Computed values

* LaNd3Ga4O12 in Pm: DFT (r2SCAN) V/N 12 A^3/atom
* ZrMoAl in Amm2: DFT (r2SCAN) volumetric mass density 6.63 g/cc, energy relative to the most stable decomposition products 22 meV per atom, cohesive energy 5.33 eV/atom, density of states at the Fermi level 0.85 per eV per atom
* ordered InTe0.5Se0.5 in R3m: DFT (r2SCAN) shallow-donor binding energy in the hydrogenic effective-mass approximation 18.5 meV, donor Bohr radius 39.9 Å, static relative permittivity εr screening a point charge 9.7
* sulvanite Cu3NbTe4 in P-43m, (100) surface: DFT (r2SCAN) (remark: may be polar) surface energy σ 0.5 J m⁻²
* Sr2Ta5O9 in P4/mmm: DFT (r2SCAN) formation energy per atom -2.8 eV/atom
* MnSbSe4 in P2/m: r²SCAN+rVV10 largest atomic magnetic moment 3.31 μ_B, net magnetization 0.22 T, Fermi-level spin polarization magnitude 0.00 %, energy advantage of parallel spin alignment over the best alternative arrangement 25 meV per magnetic atom
* SrMg8Hg7Zn16S32 in P-42m: r²SCANh formation energy per atom -1.0 eV/atom
* Sc2SeS2 in Immm: DFT (r2SCAN) V/N 23 A^3/atom
* InMo3S3 in P63/m: r²SCAN+rVV10 degree of elongation of the equilibrium particle shape 4.59, degree of flatness of the equilibrium particle shape 1, weighted surface energy of the Wulff shape 0.40 J m⁻², nanoparticle formation energy (size 5 nm) -0.526 eV/atom, Wulff crystal sphericity 0.73
* Ca3CuAg in Pmc21, neutral Cu vacancy, Cu-rich limit: r²SCAN+rVV10 energy of formation 0.3 eV
* Sc5O7 in C2/m: r²SCAN+rVV10 V/N 11 A^3/atom
* GaBi2Te in P4/mmm: r²SCAN+rVV10 total magnetic moment per atom 0.0 μB/atom
* Bi7WSi8O28 in P1: DFT (r2SCAN) (remark: the magnetic order is undecided) total magnetic moment per atom 0.1 μB/atom
* GeNb2O6 in C2/c: DFT (r2SCAN) formation energy per atom -2.5 eV/atom
* DyBiTe3 in R3m: hybrid DFT (HSE06) (remark: 4f levels left out) theoretical minimum direct band gap 1.43 eV
* BaIn6Sn in P4/mmm, (100) surface: DFT (r2SCAN) surface energy σ 0.4 J m⁻²
* ScGaO3 in P63cm: hybrid DFT (HSE06) formation energy per atom -2.8 eV/atom
* GaAl26P27 in F-43m: B3LYP total magnetic moment per atom 0.0 μB/atom
* monoclinic hafnium(IV) oxide in P21/c, neutral O vacancy: r²SCAN with the RPA's correction O vacancy formation energy with RPA correction 6.92 eV
* CsHgBi in P63/mmc, (11-24) face: RPBE surface energy σ 0.1 J m⁻²
* NaInS2 in R-3m: r²SCAN+rVV10 E_form of the lowest-energy stoichiometric antisite pair 1.43 eV
* YHf3 in Pm-3m: DFT (r2SCAN) formation energy per atom 0.2 eV/atom
* Sr6Si2O in P21/c: QSGW with the vertex quasiparticle band gap from QSGW including vertex corrections 0.67 eV, minimum direct band gap from QSGW with vertex corrections 0.74 eV
* Sr6NbO8 in Fm-3m, (110) face: DFT (r2SCAN) surface energy σ 0.6 J m⁻²
* Eu2Si in Pnma: DFT (r2SCAN) theoretical band-gap energy 0.0 eV
* Mg3Hg2Te5 in I-4m2: r²SCAN+rVV10 formation energy per atom -0.7 eV/atom
* Y3GaO6 in Cmc21, (110) face: DFT (r2SCAN) VBM depth below vacuum 5.6 eV
* YRh2Si2 in I4/mmm: DFT (r2SCAN) average energy of a set of vacancies 2.11 eV
* Tl3S4 in R-3m: r²SCAN+rVV10 rigidity modulus 16 GPa, Young's modulus of elasticity 42 GPa
* dysprosium chromate(V) zircon: hybrid DFT (HSE06) (remark: 4f levels left out) theoretical band-gap energy 2.0 eV
* CsNa2PS4 in I-42m: an optimally tuned hybrid with spin-orbit coupling theoretical band-gap energy 5.1 eV
* LiGdMo2O8 in P2/c: DFT (r2SCAN) (remark: the magnetic order is undecided) largest atomic magnetic moment 6.84 μ_B, net magnetization 0.00 T, energy advantage of parallel spin alignment over the best alternative arrangement 0.0 meV per magnetic atom